Computed values

crystal & symmetry & theory & remark & average layer-to-layer distance [angstrom] \\
\hline
W2Mo3S4Se6 & Cm & r²SCAN+D3(BJ) & - & 6.411 \\
Bi2Sb4Se4Te5 & Cm & r²SCAN+D3(BJ) & - & 10.10 \\
InSbS & Cm & HSE06+D3 & - & 6.567 \\
Hf5SSe8Te & Cm & HSE06+D3 & - & 6.420 \\
HBiSe2O6 & Cc & HSE06+D3 & - & 7.215 \\
MnPdO4 & C2/m & r²SCAN+rVV10 & not the ground state & 4.324 \\
In4S2Se3Te & Pm & HSE06+D3 & - & 9.847 \\
Sn4PtS10 & C2/m & r²SCAN+D3(BJ) & - & 5.837 \\